First-principles data

| formula | symmetry | case | method | square root of the one-axis MSD of hafnium atoms at 298 K calculated with the r²SCAN functional [Å] |
|---|---|---|---|---|
| dihafnium silicide (Hf2Si) | I4/mcm | element: Hf | r²SCAN, harmonic | 0.057 |